Calculated properties

isolated Ti⁰–Ba⁰ atom pair, lowest electronic state found, spin-unrestricted; scalar-relativistic ωB97M-V (remark: unlike r2SCAN's); net number of unpaired spins (2 Å apart): 0.00
β-Si3N4 (P63/m), Sb on Si's site, net spin 0 μB at charge -1 and 1 μB at charge -2; HSE06 (remark: it has rearranged away from the named sites; such values missed their lab check); emission width at 0 K (hole capture at charge -2): 0.55 eV
a-GaZnO (Ga:Zn = 1:2), Zn atom (bonded to 4 O and 1 H; to 4 O without the defect; 1.68 Å from the defect) at an O vacancy holding two H (charge 0; as two H on metals; the missing O was bonded to 2 Ga and 1 Zn; nearest metals Ga at 1.8 Å, Zn at 2.0 Å, Zn at 2.5 Å, Zn at 2.6 Å and Zn at 3.5 Å); r2SCAN (remark: not checked against measurements; a learned potential made the glass; includes a lasting rearrangement of the glass; with the core hole its sign may differ); initial-state Zn 1s binding-energy shift (relative to its element's mean in the defect-free film): 0.47 eV; initial-state Zn 1s binding-energy shift (relative to the same atom without the defect): 0.29 eV
a-InZnO (In:Zn = 2:1), In atom (neighbours O at 2.07, 2.15, 2.20, 2.20, 2.24 and 2.29 Å; nearest metal In at 3.00 Å; 3.66 Å from the defect) at an O vacancy (charge +1; the missing O was bonded to 2 In and 2 Zn; nearest metals In at 1.8 Å, Zn at 2.3 Å, Zn at 2.6 Å, In at 2.6 Å and Zn at 3.3 Å); r2SCAN (remark: a learned potential made the glass; it may ionize in a larger cell; this form is never the stable one in HSE06); net s spin on the atom (in its PAW sphere): 0.004 electrons; net p spin on the atom (in its PAW sphere): 0.003 electrons; net d spin on the atom (in its PAW sphere): 0.002 electrons
a-SiO2 (4.1 OH/nm²), reaction Ru(tmm)(CO)3 → Ru(tmm)(CO)2* + CO (Ru(tmm)(CO)3 = tricarbonyl(trimethylenemethane)ruthenium) at a full inhibitor layer of acetic acid (bound by AcOH + OH* → C2H3O2* + H2O; 3.4 per nm²), 1.45 nm² cell; ωB97M-V//r²SCAN+rVV10 (remark: not checked against measurements; from a constrained structure, not a true saddle; one patch of a glass that a learned potential made; the constraint may raise the top; the slab has a lower form); transition-state energy (relative to the separated reactants): 1.06 eV; activation barrier (from the adsorbed state): 1.72 eV; shift of the transition-state energy by the inhibitor (inhibited less uninhibited surface, each at its best site): 0.22 eV
dissociation of HfH2⁻ into HfH and H⁻ in the gas phase; ωB97M-V//ωB97X-D3(BJ) (remark: not checked against measurements); dissociation energy at 0 K: 2.66 eV
glassy LaAlO3, reaction La-O + NH3 → La-NH2 + H-O of one molecule with one La-O bond, at one 2.45 Å bond picked as typical, with the attacked La bonded to 6 O, and the leaving O to 1 Al and 3 La at angles of 99°, 112° and 121° to the bond, in the product; r²SCAN+rVV10 (remark: a learned potential made the glass; other bonds change too; the attacked bond doesn't fully break); distance from the attacked La to the leaving O: 2.56 Å; distance from the attacked La to the molecule's N: 2.52 Å; distance from the molecule's N to the transferred H: 3.64 Å; distance from the leaving O to the transferred H: 1.00 Å
ionizing collision of an electron with a free TeH(CF3) molecule producing Te(CF3) + H⁺ + 2e; ωB97M-V//ωB97X-D3(BJ) (remark: not checked against measurements); thermochemical threshold energy at 0 K: 16.17 eV